{"compound": "adatom-bearing Ru(0001)", "system": "reaction RuCl2* + PMe3(g) → RuCl2(PMe3)* at the added Ru atom (originally bonded to 3 Ru), surface unit cell of 1.57 nm²", "method": "rev-vdW-DF2//r2SCAN+rVV10", "remark": "not checked against measurements; a state may be metastable; its electronic state is in doubt", "energy change on ligand uptake [eV]": -1.64}
{"compound": "a free-standing (001) film of 6 cation layers cut from polar orthorhombic (Pca21) Hf0.5Zr0.5O2", "system": "polar axis c, Hf and Zr in alternate planes, with 1 × (Cl⁻ added on the positive face and H⁺ added on the negative face) per 26 Å² cell", "method": "r2SCAN+rVV10", "remark": "not checked against measurements", "longitudinal surface stress along the 5.04 Å edge of the surface cell (negative if compressive) [N/m]": 0.92, "surface stress τ transverse to the 5.04 Å unit-cell edge (τ > 0 tensile) [N/m]": -1.63, "shear surface stress along the 5.04 Å cell edge (absolute value) [N/m]": 0.94}
{"compound": "vitreous SiO2", "system": "one NO molecule, closest guest–host pair N···O at 2.57 Å, in one cell's bottleneck, bounded by a ring of 9 Si plus 9 O and centred 2.7 Å from the nearest atom of the glass without the guest", "method": "r2SCAN+rVV10", "remark": "a learned potential made the glass; the search can miss sites where the gas takes an electron or reacts", "site-to-site jump distance across the barrier [Å]": 3.2, "largest net atomic displacement in the glass network on barrier crossing [Å]": 0.1, "activation energy for that single hop out of the shallower well (coarser computational settings) [eV]": 0.02, "single-jump Ea from the more stable side (coarser settings) [eV]": 0.20}
{"compound": "CH3F adsorbed on TiN(111) terminated by a NH monolayer that continues the N sublattice", "system": "molecular adsorption, coverage 1.08 nm⁻²", "method": "vdW-DF2", "remark": "not checked against measurements; an idealized termination", "E_ads (negative for stable adsorption) [eV]": -0.20}